## Bi1 Br1 In1 P1, freestanding sheet, ε$_{biax}$ = +1% in plane
PBEsol results
work function: 4.8 eV

## Cd1 Li2 S4 Si1 [I$\bar{4}$], ε = -3% along [001], all other strain components zero
PBE results
static ε$_{r}$: 8

## Mo3 Nb1 [Cmmm]
SevenNet-l3i5 (machine-learned potential) results
E$_{form}$: -0.1 eV/atom

## Cu1 Ga1 S2 [P3m1]
WC results
E$_{form}$: -0.5 eV/atom

## C1 Ge3 Ru4 [R3]
PET-OMat-S (machine-learned potential) results
cell volume per atom: 14 Å³ per atom

## δ′-LiAl$_{3}$
r2SCAN results
density of electronic states g(E) within roughly 0.2 eV on either side of the Fermi level: 0.292 states/eV per atom
average electron speed at the Fermi level: 12.59 10⁵ m/s

## Al1 Ce1 Ge1 [I4$_{1}$md], ε = +3% along [100], all other strain components zero
PBEsol results
nearest-neighbor distance averaged over all atoms: 2.709 Å
minimum first-shell distance around Al: 2.450 Å
maximum distance from Al to its first-shell neighbors: 2.468 Å

## Ca1 Cl4 Mg1 [C2/m]
PBE+D3(BJ) results
remark: without LO-TO splitting
highest-frequency Γ mode without LO–TO splitting: 314 cm^-1

## ordered Ge$_{0.5}$Si$_{0.5}$C [R3m]
PET-OMat-S (machine-learned potential) results
cell volume per atom: 11 Å³ per atom

## Al1 Cu2 O4 Sc1 [P$\bar{3}$m1]
SevenNet-l3i5+D3(BJ) (machine-learned potential) results
single-crystal elastic constant C44: 21.92 GPa

## Bi1 Cl6 Sb1, freestanding sheet
WC results
ionization potential (IP): 7.1 eV

## ordered Sn$_{0.5}$Ge$_{0.5}$ [F$\bar{4}$3m], pressure: 4 GPa
PBE results
remark: doubtful
density of electronic states g(E) within roughly 0.2 eV on either side of the Fermi level: 0.019 states/eV per atom

## ordered InSe$_{0.75}$S$_{0.25}$ [P3m1]
PET-OMAD-S+D3(BJ) (machine-learned potential) results
cell volume per atom: 27 Å³ per atom

## Co1 Pt1 [Pm$\bar{3}$m]
PBE results
remark: without LO-TO splitting
highest-frequency Γ mode without LO–TO splitting: 195 cm^-1

## Mg5CdO6 [C2/m]
PBE+D3 results
calculated band gap: 3.0 eV

## In8 S1 Se6 Te1 [R3m]
PBE+D3 results
m$_{h}$* (harmonic average over directions): 0.123 m_e